Computed values

When AlB3N3As (space group Pmm2) is calculated with revPBE+D3(BJ) (remark: doubtful), the hole mass (harmonic mean over directions) is 0.405 m_e.
We ran LAK on PtVSe4 (space group P2/m, No. 10) (remark: doubtful: it includes the strain energy of another functional's geometry) and found that its energy of formation is -0.48 eV per atom.
When Nb2PbBaO6 (space group P4/mmm, No. 123) (ordered P4/mmm structure with 33% unlike-atom pairs) is calculated with PBEsol, the volume is 13.3 Å³ per atom.
When Na3FeO4 (space group Pmn21) (-0.8% biaxial strain in the (001) plane) is calculated with mBJ, the net moment is 0.38 μB per atom.
When NdRbTe2 (space group R-3m, No. 166) is calculated with WC, the net moment is 0.75 μB per atom.
We ran MACE-MPA-0 (machine-learned potential) on Nb3CN2 (space group P-3m1, No. 164) and found that its shear modulus (Hill average) is 86.19 GPa, its Young's modulus (Hill average) is 237.3 GPa, its elastic constant C11 is 449.5 GPa, its elastic constant C12 is 237.0 GPa, its elastic constant C13 is 286.6 GPa and its elastic constant C33 is 372.9 GPa.
We ran PBE on Ba2OTe (space group R-3m, No. 166) ((11-20) biaxial strain, ε = +1.5%) and found that its energy relative to the unstrained cell is 1.326 meV/atom and its mean in-plane stress, positive in tension is 0.499 GPa.
When Zn3SSe2 (space group Immm, No. 71) is calculated with rev-vdW-DF2, the volume is 18.4 Å³ per atom.